{"formula": "Ta diffusion in bulk bcc Mo", "xc": "PBEsol", "remark": "the same calculation in r2SCAN missed its lab check", "E(substitutional Ta) − E(most stable Ta state there) [eV]": 0.00, "energy of the Ta–vacancy complex on Mo sites above the most stable Ta configuration there [eV]": 2.98}